- vacuum-separated ZrO2 (-111) slab containing 5 cation layers and constructed from the monoclinic structure (space group P21/c), O → 2 F substitution, 1 per 44 Å² on each side: r²SCAN+rVV10 (remark: not checked against measurements) mean bond length in cation layer 1 (counted from the surface, mean of both faces) 2.135 Å, mean bond length in cation layer 2 (counted from the surface, mean of both faces) 2.145 Å, mean bond length in cation layer 3 (counted from the surface, mean of both faces) 2.143 Å